Calculated properties

When a bismuth dopant on a silicon site (BiSi) in Mo3Si [Pm-3n] (Δμ_i ≤ 0 and vacancy E_f ≥ 0 as the only bounds on the rich limits, no limits from other compounds) is calculated with PBEsol on r²SCAN geometries (remark: not checked against measurements), the solution energy of Bi under Mo-rich conditions, relative to bulk Bi is 2.27 eV and the solution energy of Bi under Si-rich conditions, relative to bulk Bi is 3.75 eV.
We ran optB88-vdW//rev-vdW-DF2 on CH3CO(a) → CH2CO(a) + H(a) on the Pt(111) facet (remark: the same calculation in rev-vdW-DF2 missed its lab check) and found that its forward barrier E_a,fwd, referenced to the adsorbed reactant is 1.05 eV.
When gaseous V(NEtMe)4 (name: tetrakis(ethylmethylamido)vanadium) is calculated with G0W0@ωB97X-D3(BJ)//ωB97X-D3(BJ) (remark: not checked against measurements), the binding energy of occupied level 13 counted down from the HOMO, degenerate levels counted once is 13.9 eV, the binding energy of occupied level 14 counted down from the HOMO, degenerate levels counted once is 14.4 eV, the binding energy of occupied level 15 counted down from the HOMO, degenerate levels counted once is 15.3 eV, the binding energy of occupied level 16 counted down from the HOMO, degenerate levels counted once is 15.6 eV, the binding energy of occupied level 17 counted down from the HOMO, degenerate levels counted once is 15.8 eV and the binding energy of occupied level 18 counted down from the HOMO, degenerate levels counted once is 16.2 eV.
We ran r²SCAN+rVV10//rev-vdW-DF2 on the reaction Ir(cod)(Cp)* → Ir(cod)* + (Cp)* on Ir(100) (cod: 1,5-cyclooctadiene) (remark: this method puts whole depositions too far uphill) and found that its reaction energy with each species adsorbed separately is -4.20 eV.